formula & case & functional & remark & result \\
\hline
H/Si(100)-(2×1) (1 ML, one H per dimer atom) & C atom (in C8H18N2Ni; bonded to 3 H and C; C-C 1.52 Å; one of 4 alike) of the adsorbed product of the step Si-H* + Ni(iPr-amd)2 → Si-Ni(iPr-amd)* + HiPr-amd (iPr-amd = N,N'-diisopropylacetamidinato), adsorbate coverage of 0.85 per nm² & r²SCAN+rVV10 & the product may have lower forms & bond length C-H 1.09 Å; height above the adsorbate-free surface's top heavy atom 3.4 Å \\
fluorinated (-111) facet of m-HfO2 (θ_F = 18.3 nm⁻²) & C atom (bonded to 3 H and Al; one of 2 alike) of intact adsorbed AlMe3, adsorbate coverage of 0.76 per nm² & r²SCAN+rVV10 & the surface is metastable, as it has a lower form; partly dissociated, with a bond stretched by over 18%; at best metastable, as a reacted form is lower; a bond of the surface opens & bond length C-H 1.09 Å; bond length C-Al 1.93 Å; height above the adsorbate-free surface's top heavy atom 2.7 Å \\